Calculated properties

AM05 predicts that C substituting for N (site 2 of 2) in Hf4CrN3 (P63/mmc) (16.7% C) has an average DOS within approximately ±0.4 eV of the Fermi level of 0.441 states/eV per atom, a spin polarization around the Fermi energy of 7.31 % and a largest atomic spin magnetic moment of 2.234 μB.
r²SCAN predicts that IrRh2(001) surface (I41/amd, no. 141) (5.7 Å thick) has an average DOS within approximately ±0.2 eV of the Fermi level of 1.412 states/eV per atom.
PBEsol predicts that Hf2Ir (I4/mmm, no. 139) has an elastic constant C13 of 150.2 GPa, an elastic constant C33 of 207.2 GPa, an elastic constant C44 of 102.0 GPa, a Hill-averaged Poisson ratio of 0.346, a longitudinal sound velocity vl (polycrystalline) of 3.934 km s⁻¹ and an aggregate shear-wave velocity VS of 1.908 km s⁻¹.
r²SCAN predicts that substitutional Se on the Te site (Se_Te) in palladium monotelluride (PdTe) (R-3m, no. 166) (substituted fraction x = 1/14) (remark: doubtful: it includes the strain energy of another functional's geometry) has an energy of substitution of 0.1 eV.
PBEsol gives Nb substituting for In in delafossite CuInO2 (R-3m) (1 in 7) an energy of substitution of -1.0 eV.
r²SCAN+SOC gives TaMoN (P4/nmm, no. 129) an average DOS within approximately ±0.2 eV of the Fermi level of 0.252 states/eV per atom.
mBEEF predicts that PtTe(101) surface (P42/mmc, no. 131) (10.2 Å thick) (remark: doubtful) has an average DOS within approximately ±0.2 eV of the Fermi level of 0.139 states/eV per atom.
r²SCAN predicts that substitutional Sn on the Ge site (Sn_Ge) in germanium diselenide (GeSe2) (I-42d, no. 122) (substituted fraction x = 1/10) has an a-axis length of 5.976 angstrom, a unit-cell edge length c of 9.627 angstrom, an average distance from the impurity site to the 4 nearest atoms of 2.546 angstrom and a volume change per atom of 1.587 %.
When CdTe (zinc blende, F-43m) is measured, the electron affinity is 4.3 eV. MGGAC gives the (001) facet of cadmium telluride (CdTe) (Pnma, no. 62) (11.5 Å thick) an EA of 3.7 eV.
MACE-MPA-0 (machine-learned potential) gives LaNi4Zn2(100) surface (I4/mmm, no. 139) (9.3 Å thick) a surface energy of 1.4 J m⁻².
Experimentally, In2Te3 (F-43m) has a density of 5.8 g/cm³. HSE06+D3 gives diindium tritelluride (In2Te3) (C2/m, no. 12) an a-axis length of 15.35 angstrom, a cell parameter along the b axis of 4.229 angstrom, a unit-cell edge length c of 11.28 angstrom, a crystal density of 5.611 g/cc, a mean NN distance of 2.790 angstrom and an interaxial angle β in the conventional cell of 98.16 °.
r²SCAN gives substitutional Pt on the Cu site (Pt_Cu) (next to 2 Cu and 4 Zn) in Ba2Cu4Zn5 (C2/m, no. 12) (x_Pt = 12.5%) an average DOS within approximately ±0.4 eV of the Fermi level of 0.435 states/eV per atom.
r²SCAN predicts that a neutral interstitial H atom (H_i) in Ba3AlSn2O9 (P-3m1, no. 164) (30-atom host supercell) has an average DOS within approximately ±0.4 eV of the Fermi level of 0.422 states/eV per atom.
r²SCAN+D3(BJ) predicts that AlSCl (P3m1, no. 156) has an average volume per atom of 23 Å3/atom.
PBEsol predicts that substitutional W on the Ag site (W_Ag) in chalcopyrite silver aluminium telluride (substituted fraction x = 1/8) (remark: doubtful: a missing or small moment may come from starting with too little spin, or none) has a cell spin magnetic moment of 0.991 μB and a largest atomic spin magnetic moment of 0.418 μB.
r²SCAN gives NbRu2In (Fm-3m) an a-axis length of 6.346 angstrom, a crystal density of 10.65 g/cc, a mean NN distance of 2.748 angstrom and an avg. distance from In to its 8 NNs of 2.748 angstrom.